Computed values

At the DFT (PBEsol) level, As1 K3 P2 in C2/c (+0.8% [100] uniaxial strain) (remark: doubtful) shows an effective mass of electrons of 1.31 mₑ.
According to DFT-LDA, the potassium niobium nitride KNbN2 in Fd-3m has an effective mass of electrons of 0.45 mₑ.
According to r2SCAN meta-GGA, the lead magnesium sulfide PbMgS2 in P3m1 (pressurized to 2 GPa) has an effective mass of electrons of 0.52 mₑ.
According to DFT (PBEsol), SrNb2O6 (strontium metaniobate) in P-31m (-1.6% (0001) biaxial strain) has an effective mass of electrons of 1.35 mₑ.